Simulation summary

non-crystalline Si₂N₂O, reaction Si-O + HCl → Si-Cl + H-O of one molecule with one Si-O bond, attack on Si bonded to 3 O and 1 N, cleaving one typical 1.6 Å bond to O that bridges 2 Si at 145° by transition-state theory on r²SCAN+rVV10 (remark: not checked against measurements; a learned potential made the glass; other bonds change too; may be several orders of magnitude too high; the attacked bond doesn't fully break; no tunnelling or back reaction) => base-10 logarithm of the unimolecular rate constant in s⁻¹ for reaction of the pre-reactive complex at 25 °C -8.7, log10 of the reaction rate per bond in s⁻¹ at 25 °C, in equilibrium with the gas at 1 bar -51.8
amorphous Al2O3, reaction Al-O + H2 → Al-H + H-O of one molecule with one Al-O bond, at one 1.83 Å bond picked as typical, with the attacked Al bonded to 5 O, and the leaving O to 3 Al at angles of 98° and 107° to the bond by transition-state theory on r²SCAN+rVV10 (remark: not checked against measurements; a learned potential made the glass; may be several orders of magnitude too high; the search is unsure in glasses with a metal; includes the molecule's move from another atom, where it may react more easily; no tunnelling or back reaction) => base-10 logarithm of the unimolecular rate constant in s⁻¹ for reaction of the pre-reactive complex at 25 °C -11.2
non-crystalline Zr₂Al₂O₇, reaction Al-O + H2O → Al-OH + H-O of one molecule with one Al-O bond, at one 1.81 Å bond chosen for a low-energy saddle point, where the Al under attack has 5 O neighbours and the leaving O has 1 Al and 2 Zr, its other bonds lying at 101° and 125° to this one by transition-state theory on r²SCAN+rVV10 (remark: not checked against measurements; a learned potential made the glass; other bonds change too; may be several orders of magnitude too high; the search is unsure in glasses with a metal; the attacked bond doesn't fully break; no tunnelling or back reaction) => base-10 logarithm of the unimolecular rate constant in s⁻¹ for reaction of the pre-reactive complex at 25 °C 11.9, log10 of the reaction rate per bond in s⁻¹ at 25 °C, in equilibrium with the gas at 1 bar 1.5
outward diffusion of H at the Al/Sc-terminated Al3Sc(111) surface, the most weakly bound atom of an adsorbed layer of 10.3 H atoms/nm² (9 per cell), with the others left on the surface, from its most stable site up to 2.15 Å deep to that on the surface, no tunneling by RPBE + harmonic transition-state theory on rescaled rev-vdW-DF2 geometries and vibrations (remark: not checked against measurements; the saddle leads to a state with another adatom moved) => log₁₀(k/s⁻¹) at 200 °C 9.3, log₁₀(k/s⁻¹) at 300 °C 10.0, log₁₀(k/s⁻¹) at 400 °C 10.5
the gas-phase reaction cyclo[C(CH2CH3)(SiI3)CHCHCHCH] → cyclo[C(CHCH3)CHCHCHCH] + SiHI3 by transition-state theory on ωB97M(2)//PBE0-D3(BJ) with Lindemann falloff (remark: the same calculation in ωB97M-V missed its lab check on main-group rates) => lg(k/s⁻¹) at 300 °C in 100 Pa of N₂ -14.0
gas-phase reaction AlH3 → AlH + H2 by transition-state theory on ωB97M-V//PBE0-D3(BJ) with Lindemann falloff (remark: this method missed its lab check on main-group rates) => lg(k/s⁻¹) at 300 °C in 100 Pa of N₂ -13.6
outward diffusion of B at the Pt(111) surface, 2.1 B atoms/nm², from its most stable site 2.15 to 4.3 Å deep to that up to 2.15 Å deep by RPBE + harmonic transition-state theory on rescaled rev-vdW-DF2 geometries and vibrations (remark: not checked against measurements) => log₁₀(k/s⁻¹) at 200 °C -0.8, log₁₀(k/s⁻¹) at 300 °C 1.6, log₁₀(k/s⁻¹) at 400 °C 3.3
outward diffusion of O at the Si-terminated TaSi2(10-12) surface, 1.0 O atoms/nm², from its most stable site 2.15 to 4.3 Å deep to that up to 2.15 Å deep by RPBE + harmonic transition-state theory on rescaled rev-vdW-DF2 geometries and vibrations (remark: not checked against measurements) => log₁₀(k/s⁻¹) at 200 °C 12.2, log₁₀(k/s⁻¹) at 300 °C 12.3, log₁₀(k/s⁻¹) at 400 °C 12.4
inward transport of atomic oxygen at the Al₃Ti (110) facet terminated by aluminum, initial state: most stable surface site, final state: most stable subsurface site down to 2.15 Å, moving atom: the most weakly adsorbed of 7 O per cell (10.0 nm⁻²), others remain adsorbed by RPBE + harmonic transition-state theory on rescaled rev-vdW-DF2 geometries and vibrations (remark: not checked against measurements; the layer reconstructs the surface, and other reconstructions may be lower; metastable, as a structure with one of the layer's atoms under the surface lies lower; rough, as the saddle is mainly a motion of other atoms) => log₁₀(k/s⁻¹) at 200 °C 3.8, log₁₀(k/s⁻¹) at 300 °C 5.4, log₁₀(k/s⁻¹) at 400 °C 6.6
outward diffusive transport of nitrogen at the aluminum termination of θ-CuAl₂(001), initial state: most stable site 2.15–4.3 Å deep, final state: most stable subsurface site down to 2.15 Å, moving atom: the most weakly adsorbed of 4 N per cell (5.5 nm⁻²), others remain adsorbed by rev-vdW-DF2 + harmonic transition-state theory (remark: not checked against measurements) => log₁₀(k/s⁻¹) at 200 °C 2.0, log₁₀(k/s⁻¹) at 300 °C 3.9, log₁₀(k/s⁻¹) at 400 °C 5.3
hydrogenated amorphous silicon carbon nitride (SiCN:H) with 39 at.% H (model composition Si₃₆N₂₂C₂₈H₅₄), reaction Si-H + HCl → Si-Cl + H2 of one molecule with one Si-H bond, scissile bond 1.5 Å, one site picked for a low-lying TS, Si reaction center bound to 1 H, 2 N and 1 C, departing H bound to 1 Si by transition-state theory on r²SCAN+rVV10 (remark: not checked against measurements; the glass is a bond-switching model; may be several orders of magnitude too high; no tunnelling or back reaction) => base-10 logarithm of the unimolecular rate constant in s⁻¹ for reaction of the pre-reactive complex at 25 °C 9.3, log10 of the reaction rate per bond in s⁻¹ at 25 °C, in equilibrium with the gas at 1 bar -4.1
organosilica glass (SiCOH) with Si:CH3 = 3:2 (model composition Si₂₇C₁₈O₄₅H₅₄), reaction Si-O + CH3OH → Si-OCH3 + H-O of one molecule with one Si-O bond, attack on Si bonded to 3 O and 1 C, cleaving one typical 1.62 Å bond to O that bridges 2 Si at 150° by transition-state theory on r²SCAN+rVV10 (remark: not checked against measurements; the glass is a bond-switching model; may be several orders of magnitude too high; no tunnelling or back reaction) => base-10 logarithm of the unimolecular rate constant in s⁻¹ for reaction of the pre-reactive complex at 25 °C -15.6, log10 of the reaction rate per bond in s⁻¹ at 25 °C, in equilibrium with the gas at 1 bar -17.4
outward nitrogen transport at the (111)-oriented rhodium surface, initial state: most stable site 2.15–4.3 Å deep, final state: most stable subsurface site down to 2.15 Å, moving atom: the most weakly adsorbed of 3 N per cell (5.3 nm⁻²), others remain adsorbed by RPBE + harmonic transition-state theory on rescaled rev-vdW-DF2 geometries and vibrations (remark: not checked against measurements) => log₁₀(k/s⁻¹) at 200 °C -2.3, log₁₀(k/s⁻¹) at 300 °C 0.4, log₁₀(k/s⁻¹) at 400 °C 2.2
the gas-phase reaction SiH2Cl2 → SiCl2 + H2 by transition-state theory on ωB97M(2)//PBE0-D3(BJ) with Lindemann falloff (remark: the same calculation in ωB97M-V missed its lab check on main-group rates) => lg(k/s⁻¹) at 300 °C in 100 Pa of N₂ -15.7
outward hydrogen transport at the (101̄0)-oriented ruthenium surface, H areal density 1.4 nm⁻², initial state: most stable site 2.15–4.3 Å deep, final state: most stable subsurface site ≤ 2.15 Å deep, no tunneling by RPBE + harmonic transition-state theory on rescaled rev-vdW-DF2 geometries and vibrations => log₁₀(k/s⁻¹) at 200 °C 5.1, log₁₀(k/s⁻¹) at 300 °C 6.5, log₁₀(k/s⁻¹) at 400 °C 7.4
gas-phase reaction Al(N(CH3)2)2(iPr-amd) → AlH(N(CH3)2)(iPr-amd) + CH3NCH2, iPr-amd: N,N'-diisopropylacetamidinate by transition-state theory on ωB97M-V//PBE0-D3(BJ) with Lindemann falloff (remark: this method missed its lab check on main-group rates) => lg(k/s⁻¹) at 300 °C in 100 Pa of N₂ -7.4
gas-phase reaction Al(N(CH3)2)(CH3)2 → AlH(CH3)2 + CH3NCH2 by transition-state theory on ωB97M(2)//PBE0-D3(BJ) with Lindemann falloff (remark: the same calculation in ωB97M-V missed its lab check on main-group rates; the saddle lies below the separated products) => lg(k/s⁻¹) at 300 °C in 100 Pa of N₂ -2.2
gas-phase reaction CH3NHCH2CH2N(CH3)CH3 → CH3N(CH3)CHCH2 + CH3NH2 by transition-state theory on PBE0-D3(BJ) with Lindemann falloff (remark: the same calculation in ωB97M-V missed its lab check on main-group rates) => lg(k/s⁻¹) at 300 °C in 100 Pa of N₂ -10.8
the gas-phase reaction RhO2 → Rh + O2 by transition-state theory on ωB97M-V//PBE0-D3(BJ) with Lindemann falloff (remark: this method missed its lab check on main-group rates; unsure, as CCSD(T) disagrees; spin-contaminated) => lg(k/s⁻¹) at 300 °C in 100 Pa of N₂ -15.5
gas-phase reaction SiF2I2 → SiF2 + I2 by transition-state theory on CCSD(T)//PBE0-D3(BJ) with Lindemann falloff (remark: the same calculation in ωB97M-V missed its lab check on main-group rates) => lg(k/s⁻¹) at 300 °C in 100 Pa of N₂ -16.8
outward diffusive transport of C at the mixed Co–Si termination of CoSi(100), absorbed C (up to 2.15 Å deep) to adsorbed, each in its lowest-energy site, 1.3 atoms/nm² by r²SCAN+rVV10 + harmonic transition-state theory on rescaled rev-vdW-DF2 geometries and vibrations (remark: not checked against measurements; the slab may have a lower magnetic state; almost no barrier, so only a formal rate) => log₁₀(k/s⁻¹) at 200 °C 13.0, log₁₀(k/s⁻¹) at 300 °C 13.0, log₁₀(k/s⁻¹) at 400 °C 13.0
inward diffusion of B at the Ni/Si-terminated NiSi(111) surface, axes b < a < c, 1.3 B atoms/nm², from its most stable site on the surface to that up to 2.15 Å deep by RPBE + harmonic transition-state theory on rescaled rev-vdW-DF2 geometries and vibrations (remark: not checked against measurements) => log₁₀(k/s⁻¹) at 200 °C 3.5, log₁₀(k/s⁻¹) at 300 °C 5.2, log₁₀(k/s⁻¹) at 400 °C 6.3
gas-phase reaction Al(CH3)BrCl → AlCl + CH3Br by transition-state theory on CCSD(T)//PBE0-D3(BJ) with Lindemann falloff (remark: the same calculation in ωB97M-V missed its lab check on main-group rates) => lg(k/s⁻¹) at 300 °C in 100 Pa of N₂ -25.1
gas-phase reaction Al(CH3)Br2 → AlBr + CH3Br by transition-state theory on ωB97M-V//PBE0-D3(BJ) with Lindemann falloff (remark: this method missed its lab check on main-group rates; the program warned about an electronic state) => lg(k/s⁻¹) at 300 °C in 100 Pa of N₂ -24.0